Within rev-vdW-DF2//r²SCAN+rVV10, the reaction NH2(surface) + HCl(g) → Cl(surface) + NH3(g) on restructured amorphous Si3N4 surface bearing NH2 and NH following exchange of 3.4 NH2 per nm² for chlorine (surface area of 1.16 nm² per cell) (remark: not checked against measurements; a rebuilt layer, which a real surface needn't reach; its edge-sharing tetrahedra may be unusually reactive; one patch of a glass that a learned potential made) is found to have a mean ΔE_rxn from zero up to this coverage of -0.38 eV and an average ΔE of reaction over the coverage range from 2.6 per nm² to the present coverage of -0.25 eV.